Crystal	Symmetry	Case	Method	Remark	Result
Li2HgHF6(100)	C2/m, monoclinic	11.2 Å thick film	PBEsol	-	ionisation energy 7.7 eV
WMoPt4	P4/mmm, tetragonal	-	EAM (force field)	-	frequency of the lowest Γ-point optical mode (negative values denote imaginary frequencies) 47.56 cm^-1
NbCoNiAl	F-43m, cubic	V_Ni⁰ center, 32-atom supercell, referenced to the pure elements	PET-OMat-S (machine-learned potential)	-	defect formation energy 0.8 eV
MnFeS3(010)	P21/m, monoclinic	8.1 Å thick film	r²SCAN	doubtful	surface energy per unit area 0.7 J/m^2